Task: estimate the HSE06 on r²SCAN geometries result for a Zn atom (bonded to 4 O at 1.93 to 2.01 Å) in amorphous InGaZnO4 of low density (5.53 g/cm³) (defect-free, quenched sample 1) (remark: such values missed their lab check; a learned potential made the glass).
Answer: ⁶⁷Zn quadrupole coupling C_Q (eQV_zz/h) 27.7 MHz